Calculations on an O atom (bonded to 3 In and 1 Zn at 2.06 to 2.22 Å) in amorphous mixed oxide of indium, gallium and zinc in the atomic proportions 2:1:1 (melt-quench model no. 7, without defects) with HSE06 on r2SCAN geometries (remark: such values missed their lab check; a learned potential made the glass) yield a C_Q(¹⁷O) of 3.03 MHz.

Calculations on an O atom (bonded to 1 In, 1 Ga and 2 Zn; 3.05 Å from the defect) at an O vacancy holding two H (charge +2; as one H on metal and a hydroxyl; the missing O was bonded to 3 In; nearest metals In at 2.0 Å, In at 2.1 Å, In at 2.3 Å, Zn at 3.1 Å and In at 3.2 Å) in InGaZnO₄ in the amorphous phase with LAK on r2SCAN geometries (remark: such values missed their lab check; a learned potential made the glass) yield a C_Q(¹⁷O) of -1.49 MHz.

Calculations on an O atom (bonded to 4 Zn; 2.90 Å from the defect) at an O vacancy (charge +2; the missing O was bonded to 1 In and 3 Zn; nearest metals Zn at 2.4 Å, Zn at 2.4 Å, Zn at 2.4 Å, In at 2.6 Å and Zn at 3.1 Å) in amorphous mixed oxide of indium, gallium and zinc in the atomic proportions 1:1:4 with DFT (r2SCAN) (remark: such values missed their lab check; a learned potential made the glass; includes a lasting rearrangement of the glass) yield a C_Q(¹⁷O) of 3.91 MHz and a η (EFG) of 0.45.

With LAK on r2SCAN geometries, we obtain for an O atom (bonded to 1 Ga and 2 Zn; to 1 Ga and 3 Zn without the defect; 3.81 Å from the defect) at an O vacancy (charge +2; the missing O was bonded to 3 Ga; nearest metals Ga at 2.0 Å, Ga at 2.1 Å, Ga at 2.2 Å, Zn at 2.7 Å and Zn at 3.1 Å) in amorphous mixed oxide of indium, gallium and zinc in the atomic proportions 1:2:1 (remark: such values missed their lab check; a learned potential made the glass) a C_Q(¹⁷O) of 3.09 MHz.

With r2SCAN with semicore states, we obtain for an O atom (bonded to 1 In, 1 Ga and 2 Zn at 1.90 to 2.12 Å) in amorphous mixed oxide of indium, gallium and zinc in the atomic proportions 5:1:6 (melt-quench model no. 2, without defects) (remark: such values missed their lab check; a learned potential made the glass) a C_Q(¹⁷O) of -1.25 MHz.

Calculations on an O atom (bonded to 2 Ga and 1 Zn; 2.66 Å from the defect) at an O vacancy holding one H (charge +1; as H on metal; the missing O was bonded to 2 In, 1 Ga and 1 Zn; nearest metals In at 2.1 Å, In at 2.2 Å, Ga at 2.2 Å, Zn at 2.6 Å and Zn at 3.6 Å) in amorphous In-Ga-Zn oxide (In:Ga:Zn = 1:3:2) with LAK on r2SCAN geometries (remark: such values missed their lab check; a learned potential made the glass) yield a C_Q(¹⁷O) of -2.86 MHz.

Calculations on an O atom (bonded to 2 In, 1 Ga and 1 Zn; 2.71 Å from the defect) at an O vacancy holding two H (charge +2; as one H on metal and a hydroxyl; the missing O was bonded to 3 In and 1 Zn; nearest metals Zn at 1.9 Å, In at 2.1 Å, In at 2.2 Å, In at 2.4 Å and In at 3.6 Å) in amorphous mixed oxide of indium, gallium and zinc in the atomic proportions 4:1:1 with HSE06 on r2SCAN geometries (remark: such values missed their lab check; a learned potential made the glass) yield a C_Q(¹⁷O) of -2.19 MHz.

Calculations on an O atom (bonded to 4 In; 2.90 Å from the defect) at an O vacancy (charge +2; the missing O was bonded to 4 In; nearest metals In at 1.9 Å, In at 2.3 Å, In at 2.6 Å, In at 2.8 Å and In at 3.0 Å) in amorphous In2O3 with HSE06 on r2SCAN geometries (remark: such values missed their lab check; a learned potential made the glass) yield a C_Q(¹⁷O) of -1.14 MHz.

Calculations on an O atom (bonded to 3 Ga; 3.62 Å from the defect) at an O vacancy holding one H (charge -1; as H on metal; the missing O was bonded to 3 Ga; nearest metals Ga at 1.1 Å, Ga at 1.6 Å, Ga at 2.5 Å, Ga at 3.1 Å and Ga at 3.4 Å) in amorphous Ga2O3 with DFT (r2SCAN) (remark: such values missed their lab check; a learned potential made the glass; metals trap two of the electrons, and in HSE06 such forms are almost never as stable as charge +1) yield a C_Q(¹⁷O) of 5.97 MHz and a η (EFG) of 0.03.

Calculations on an O atom (bonded to 2 Ga and 1 Zn; 2.74 Å from the defect) at an O vacancy (charge 0; the missing O was bonded to 1 In and 2 Ga; nearest metals In at 1.4 Å, Ga at 2.0 Å, Ga at 2.5 Å, Zn at 3.5 Å and Ga at 3.5 Å) in amorphous mixed oxide of indium, gallium and zinc in the atomic proportions 2:3:1 with HSE06 on r2SCAN geometries (remark: such values missed their lab check; a learned potential made the glass) yield a C_Q(¹⁷O) of 4.76 MHz.

Calculations on an O atom (bonded to 1 In and 2 Zn; 4.00 Å from the defect) at an O vacancy holding one H (charge -1; as H on metal; the missing O was bonded to 1 In, 2 Ga and 1 Zn; nearest metals Ga at 1.3 Å, In at 1.7 Å, Zn at 2.7 Å, Ga at 3.1 Å and Zn at 3.3 Å) in amorphous mixed oxide of indium, gallium and zinc in the atomic proportions 2:1:3 with HSE06 on r2SCAN geometries (remark: such values missed their lab check; a learned potential made the glass; metals trap two of the electrons, and in HSE06 such forms are almost never as stable as charge +1) yield a C_Q(¹⁷O) of 5.27 MHz.

Calculations on an O atom (bonded to 2 In and 1 Ga at 1.86 to 2.22 Å) in amorphous mixed oxide of indium, gallium and zinc in the atomic proportions 3:1:2 (melt-quench model no. 2, without defects) with LAK on r2SCAN geometries (remark: such values missed their lab check; a learned potential made the glass) yield a C_Q(¹⁷O) of 4.05 MHz.

Calculations on an O atom (bonded to 2 Ga and 2 Zn; to 2 Ga and 1 Zn without the defect; 2.56 Å from the defect) at an O vacancy (charge +2; the missing O was bonded to 2 Ga and 1 Zn; nearest metals Ga at 1.8 Å, Zn at 2.0 Å, Ga at 2.7 Å, Zn at 3.0 Å and Zn at 3.5 Å) in amorphous mixed oxide of indium, gallium and zinc in the atomic proportions 1:3:6 with LAK on r2SCAN geometries (remark: such values missed their lab check; a learned potential made the glass; includes a lasting rearrangement of the glass) yield a C_Q(¹⁷O) of -3.15 MHz.

With LAK on r2SCAN geometries, we obtain for an O atom (bonded to 2 In and 1 Ga at 1.83 to 2.20 Å) in amorphous mixed oxide of indium, gallium and zinc in the atomic proportions 2:2:1 (melt-quench model no. 6, without defects) (remark: such values missed their lab check; a learned potential made the glass) a C_Q(¹⁷O) of 3.51 MHz.

With HSE06 on r2SCAN geometries, we obtain for an O atom (bonded to 3 In and 1 Ga; 3.43 Å from the defect) at interstitial H (charge -1; as a hydroxyl; nearest metals Ga at 2.4 Å, In at 2.5 Å, Ga at 2.6 Å, In at 2.6 Å and In at 2.7 Å) in amorphous In-Ga oxide (In:Ga = 2:1) (remark: such values missed their lab check; a learned potential made the glass; metals trap two of the electrons, and in HSE06 such forms are almost never as stable as charge +1; the sign means little, as η is near 1) a C_Q(¹⁷O) of 1.83 MHz.

Calculations on an O atom (bonded to 4 In; 3.84 Å from the defect) at an O vacancy (charge +2; the missing O was bonded to 2 In and 1 Zn; nearest metals In at 2.1 Å, Zn at 2.2 Å, In at 2.6 Å, In at 3.3 Å and In at 3.4 Å) in amorphous In-Ga-Zn oxide (In:Ga:Zn = 10:1:1) with DFT (r2SCAN) (remark: such values missed their lab check; a learned potential made the glass) yield a C_Q(¹⁷O) of 2.15 MHz and a η (EFG) of 0.40.